Computed values

We ran LAK on K2Pd3Te4 (potassium palladium telluride) in #69 and found that its computed excess of the least direct gap over the band gap in LAK is 0.29 eV.

When Os2ZrSn in Fm-3m is calculated with LAK, the computed excess of the least direct gap over the band gap in LAK is 0.11 eV.